MoCoB (Pnma) | DFT (r2SCAN) | absorptive part of the interband relative permittivity at 0.5 eV: 83 | absorptive part of the interband relative permittivity at 0.75 eV: 54 | absorptive part of the interband relative permittivity at 1 eV: 54 | absorptive part of the interband relative permittivity at 1.25 eV: 46 | absorptive part of the interband relative permittivity at 1.5 eV: 46 | absorptive part of the interband relative permittivity at 2 eV: 35
Ni₅Pd₄ (I4/mmm) | DFT (r2SCAN) | absorptive part of the interband relative permittivity at 3 eV: 10 | absorptive part of the interband relative permittivity at 5 eV: 4.9
NaCl-type zirconium monoarsenide | DFT (r2SCAN) | absorptive part of the interband relative permittivity at 0.5 eV: 29 | absorptive part of the interband relative permittivity at 0.75 eV: 14 | absorptive part of the interband relative permittivity at 1 eV: 10 | absorptive part of the interband relative permittivity at 1.25 eV: 8.7 | absorptive part of the interband relative permittivity at 1.5 eV: 7.8 | absorptive part of the interband relative permittivity at 2 eV: 8.4
La4Mg (I4/mmm) | DFT (r2SCAN) | absorptive part of the interband relative permittivity at 0.5 eV: 63 | absorptive part of the interband relative permittivity at 0.75 eV: 48 | absorptive part of the interband relative permittivity at 1 eV: 48 | absorptive part of the interband relative permittivity at 1.25 eV: 40 | absorptive part of the interband relative permittivity at 1.5 eV: 32 | absorptive part of the interband relative permittivity at 2 eV: 21
SrRuPF (P4/nmm) | DFT (r2SCAN) | absorptive part of the interband relative permittivity at 3 eV: 7.9 | absorptive part of the interband relative permittivity at 5 eV: 3.6
Ta6Nb5 (C2/m) | DFT (r2SCAN) | absorptive part of the interband relative permittivity at 0.5 eV: 51 | absorptive part of the interband relative permittivity at 0.75 eV: 14 | absorptive part of the interband relative permittivity at 1 eV: 9.8 | absorptive part of the interband relative permittivity at 1.25 eV: 10 | absorptive part of the interband relative permittivity at 1.5 eV: 9.9 | absorptive part of the interband relative permittivity at 2 eV: 10
Sr₂MgAu₃Al₄ (P4̄m2) | DFT (r2SCAN) | absorptive part of the interband relative permittivity at 0.5 eV: 71 | absorptive part of the interband relative permittivity at 0.75 eV: 43 | absorptive part of the interband relative permittivity at 1 eV: 21 | absorptive part of the interband relative permittivity at 1.25 eV: 16 | absorptive part of the interband relative permittivity at 1.5 eV: 15 | absorptive part of the interband relative permittivity at 2 eV: 13
La2AuZn4Si3 (P-4m2) | DFT (r2SCAN) | absorptive part of the interband relative permittivity at 3 eV: 17 | absorptive part of the interband relative permittivity at 5 eV: 7.7
La₂Pt₇ (R3̄m) | DFT (r2SCAN) | absorptive part of the interband relative permittivity at 0.5 eV: 87 | absorptive part of the interband relative permittivity at 0.75 eV: 51 | absorptive part of the interband relative permittivity at 1 eV: 40 | absorptive part of the interband relative permittivity at 1.25 eV: 34 | absorptive part of the interband relative permittivity at 1.5 eV: 34 | absorptive part of the interband relative permittivity at 2 eV: 26
Y₆Au₅Ga (Immm) | DFT (r2SCAN) | absorptive part of the interband relative permittivity at 3 eV: 8.8 | absorptive part of the interband relative permittivity at 5 eV: 5.9
Mg₄PdSb (C2/c) | DFT (r2SCAN) | absorptive part of the interband relative permittivity at 0.5 eV: 31 | absorptive part of the interband relative permittivity at 0.75 eV: 34 | absorptive part of the interband relative permittivity at 1 eV: 32 | absorptive part of the interband relative permittivity at 1.25 eV: 32 | absorptive part of the interband relative permittivity at 1.5 eV: 32 | absorptive part of the interband relative permittivity at 2 eV: 25
A15 molybdenum | DFT (r2SCAN) | absorptive part of the interband relative permittivity at 0.5 eV: 122 | absorptive part of the interband relative permittivity at 0.75 eV: 93 | absorptive part of the interband relative permittivity at 1 eV: 71 | absorptive part of the interband relative permittivity at 1.25 eV: 61 | absorptive part of the interband relative permittivity at 1.5 eV: 56 | absorptive part of the interband relative permittivity at 2 eV: 40